formula; symmetry; functional; E_form [eV atom⁻¹]
Sc5PBi2As2; Imm2; PET-OMat-S (machine-learned potential); -1.03